A surface Cu atom (bonded to 9 Cu, and to Ga of the adsorbate; 0.1 Å below the adsorbate-free surface's top heavy atom) beside intact adsorbed GaF3 on clean Cu(111) (θ = 1.14 nm⁻²) was studied in r2SCAN on r2SCAN+rVV10 geometries, where its Q_Bader of Cu (ground state) equals -0.21 e and its Cu Bader charge (core-hole state, incl. hole charge) equals 0.29 e.